Simulation summary

Q: What does r2SCAN+rVV10 give for monoclinic ZrO₂ of space group P21/c doped with Y at a 6.25% cation-site fraction and H at a 3.12% anion-site fraction (zero pressure, one Zr₃₀Y₂O₆₂H₂ SQS)?
A: The average Bader charge per Y atom is 2.22 e, the average Bader charge per Zr atom is 2.68 e, the average Bader charge per O atom is -1.35 e and the average Bader charge per H atom is -0.64 e.

Task: estimate the LAK on r2SCAN geometries result for a Zn atom (neighbours O at 1.92, 1.96, 2.04 and 2.04 Å; nearest metal Ga at 2.89 Å; 2.39 Å from the defect) at an O vacancy (charge +2; the missing O was bonded to 2 In, 1 Ga and 1 Zn; nearest metals Ga at 2.1 Å, Zn at 2.4 Å, In at 2.4 Å, In at 2.7 Å and Ga at 3.0 Å) in a-InGaZnO (In:Ga:Zn = 2:1:2) (remark: such values missed their lab check; a learned potential made the glass; includes a lasting rearrangement of the glass).
Answer: C_Q(⁶⁷Zn) 26.3 MHz and asymmetry parameter of the nuclear quadrupole interaction 0.61

Q: What does PBEsol ΔSCF on r2SCAN geometries give for the (Hᵢ–Mg_{Sc}) defect complex in bixbyite scandium(III) oxide (charge 0, on the Sc site with 6 O at 2.08 to 2.16 Å, atom: Mg with 1 H at 2.02 Å and 6 O at 2.05 to 2.19 Å, part of the defect) (remark: such values missed their lab check, which had only other elements; the frozen core may make Mg's shifts 10 to 20% too large)?
A: The Mg 2p core-level binding energy shift relative to substitutional Mg on the Sc site in charge state -1 is 0.36 eV.

Q: What does r2SCAN give for Ti diffusion along the Σ7 (0001) twist grain boundary in hcp Ru (remark: this method missed its lab check)?
A: The energy of substitutional Ti above the most favourable Ti configuration there is 0.00 eV and the energy of the Ti–vacancy complex on Ru sites above the most stable Ti configuration there is 1.40 eV.

Task: estimate the HISS result for a Si dangling bond (backed by three O) near the interface of SiO2 on Si(001) (model 4) (3.3 Å into the amorphous SiO2 from interface 1, total charge +1, reaction: Si-H + H on an anion → bare Si + H2) (remark: one path at one site in one model; the same calculation in HSE06 missed its lab check).
Answer: forward barrier height 1.14 eV, reverse barrier 0.32 eV and energy change of the reaction (products minus reactants) 0.83 eV

Task: estimate the optB88-vdW//rev-vdW-DF2 result for the SiH₃SiHSiH₃–H bond-breaking step Si₃H₈* → SiH₃SiHSiH₃* + H* on Si-terminated NbSi₂(101̄2) with 7.8 CH₃ nm⁻² preadsorbed (A = 1.53 nm²) (remark: the same calculation in rev-vdW-DF2 missed its lab check on clean surfaces' barriers; the barrier may be too high, as the path starts above the reactants' lowest state; the surface itself rearranges; the layer rearranges into a higher form than its reference, and a lower one may exist; may include a further rebuilding of the surface).
Answer: transition-state energy relative to the gas-phase reactant 0.95 eV

Task: estimate the ωB97M-V/SMD//B3LYP-D4 result for the cleavage by aqueous HF of the Sn–N bond in a SnF₃-NHSn(OH)₃ cluster modeling the oxidized surface of tin nitride (3 additional explicit H₂O, etchant at 1 mol L⁻¹, path starting with binding of the new group at the metal center) (remark: this method missed its lab check; the change with temperature is unreliable; rough, as its top isn't a saddle; the metal has fewer neighbors than in many solids, so may react far more easily than its film; the metal may hold too few waters; ωB97M-V's barriers on metals are below measured ones; forms with a further bridge, which can be much lower, were left out).
Answer: effective activation Gibbs energy at 80 °C (maximum rise above the lowest preceding minimum, reactants included) 95.2 kJ mol⁻¹ and log₁₀(k_TST/s⁻¹) per bond (80 °C, [etchant] = 1 M) -1.2

Q: What does TASK give for a nitrogen dangling bond with two Ga neighbours and one Al neighbour plus an added F atom, near the interface of Si₃N₄ grown on the polar faces of Al₀.₂₅Ga₀.₇₅N (in the Al₀.₂₅Ga₀.₇₅N, 1.1 Å away from interface 2 with Si₃N₄, nitrogen face (0001̄)) (remark: one site in one model; shallow levels aren't counted; a lower structure may be missing; the passivant doesn't stay bonded at the defect; the defect moves or rebonds away from this site; the carrier is trapped on other atoms nearby)?
A: The lowest-energy charge state with the Fermi level at the Al₀.₂₅Ga₀.₇₅N valence band edge is 4 e and the stable charge state at the CBM of Al₀.₂₅Ga₀.₇₅N is -2 e.

Q: What does HSE06 ΔSCF give for an In atom (bonded to 1 H at 1.91 Å and 5 O at 2.08 to 2.37 Å; bonded to the added H; 2.6 Å into the amorphous InGaZnO4 from the interface) at an O vacancy with added H (charge +1; 1.0 Å into the amorphous InGaZnO4 from the interface) in a stack of amorphous SiO2 on amorphous InGaZnO4 (model 2) (remark: atoms' shifts narrowly missed their lab check; one small model of the interface; includes a wider rearrangement of the stack)?
A: The ΔEB(In 3d) relative to the same atom in the defect-free system is 0.43 eV.

Task: estimate the HSE06 result for Ge_{Al} in rhombohedral lanthanum aluminum oxide (atoms exchanged with reservoirs of the pure elements) (remark: a lower state may be missing; not checked against measurements).
Answer: midgap formation energy 3.92 eV, most stable charge state with the Fermi level at midgap 1 e, charge-state +1 formation energy (EF at the VB maximum) 1.18 eV and charge-state -1 formation energy (EF at the VB maximum) 12.03 eV

Task: estimate the LC-ωPBE-D3(BJ)/SMD//B3LYP-D4 result for the H₂SO₅-induced oxidation in water of the Ge–Si linkage in a Ge(OH)₃–SiH₃ cluster representing SiGe (3 additional explicit water molecules, 1 M preassociated etchant, stepwise oxidation) (remark: this method missed its lab check; ωB97M-V's barriers for Ge and SiGe are far above those from measured etch rates).
Answer: effective activation Gibbs energy at 25 °C (maximum rise above the lowest preceding minimum, reactants included) 81.1 kJ mol⁻¹ and log10(k_Eyring/s⁻¹) per bond at 25 °C with 1 mol/L pre-associated etchant -1.4

Q: What does LAK on r2SCAN geometries give for AlP (F-43m) with Se on 1.56% of the P sites (3.8×10²⁰ cm⁻³) (periodic array of neutral dopants, at the undoped r2SCAN lattice, no spin-orbit coupling) (remark: the same calculation in HSE06 missed its lab check)?
A: The EF − EV is 2.597 eV, the electron effective mass from the plasma frequency is 0.416 m_e and the unscreened Drude plasma energy is 1.12 eV.

Q: What does PBEsol on HSE06 geometries give for the (Mg_{Al}–Ge_{Al}) defect complex in aluminium nitride (AlN) (charge +1, spin 1/2, about Cs symmetry, nucleus: N with 3 Al at 1.91 Å and 1 Mg at 2.20 Å, with the most spin)?
A: The ¹⁴N Fermi contact hyperfine constant is 8.42 MHz, the nitrogen-14 anisotropic hyperfine parameter (A∥ − a)/2 is 17.7 MHz, the CQ(¹⁴N) is 2.78 MHz and the ∫(ρ↑ − ρ↓) dV over the atom's Voronoi cell is 0.381 electrons.

Task: estimate the PBEsol result for columbium (Nb) [Im3̄m, cubic] (tensile loading in the [111] direction, uniaxial stress state).
Answer: tensile stress (true) at 12.5% extension 10.7 GPa, tensile stress (true) at 15% extension 14.0 GPa, tensile stress (true) at 17.5% extension 17.0 GPa, tensile stress (true) at 20% extension 19.8 GPa, tensile stress (true) at 22.5% extension 22.5 GPa and tensile stress (true) at 25% extension 24.6 GPa

Task: estimate the r2SCAN result for an In atom (bonded to 6 O; 3.18 Å from the defect) at interstitial H (charge -1; as H on metal; nearest metals In at 1.8 Å, In at 2.1 Å, Ga at 2.7 Å, In at 3.2 Å and Ga at 3.4 Å) in non-crystalline In-Ga oxide of metal composition In:Ga = 1:1 (remark: not checked against measurements; a learned potential made the glass; usually not the lowest form at this charge; includes a lasting rearrangement of the glass; without the cell's charged background, about 0.2 eV higher per unit of positive charge; with the core hole its sign may differ).
Answer: initial-state contribution to the In 1s binding energy shift from the average over In atoms in the defect-free film -0.13 eV and In 1s binding energy shift in the initial-state approximation, relative to the same atom without the defect 0.18 eV

Q: What does LAK on r2SCAN geometries give for an O atom (bonded to 2 In and 1 Ga; 3.34 Å from the defect) at an O vacancy holding one H (charge -1; as H on metal; the missing O was bonded to 1 In and 2 Zn; nearest metals Zn at 1.8 Å, In at 1.9 Å, Zn at 1.9 Å, In at 3.1 Å and Ga at 3.5 Å) in a-InGaZnO (In:Ga:Zn = 3:1:2) (remark: such values missed their lab check; a learned potential made the glass; it may ionize in a larger cell; metals trap two of the electrons, and in HSE06 such forms are almost never as stable as charge +1)?
A: The NQCC C_Q for ¹⁷O is 4.24 MHz.